Computed values

an added carbon atom in amorphous Al60Ti40 (in one cell, at the most stable site, with nearby atoms Al 2.04, Ti 2.06, Ti 2.06, Al 2.08, Ti 2.19, Ti 2.23 Å away) was studied in r2SCAN (remark: a learned potential made the glass), where its frequency of the lowest of three localized C vibrations with the host held fixed equals 489 cm⁻¹, its median of the three carbon vibration frequencies in the frozen-host approximation equals 566 cm⁻¹ and its highest of the three normal-mode frequencies of carbon in a rigid host equals 611 cm⁻¹.